Simulation summary

Crystal & Space group & Method & Softest optical mode frequency at q = 0 (negative if unstable) [cm^-1] \\
\hline
SnHgSeTe & P63mc, #186 & r2SCAN+rVV10 & 13.06 \\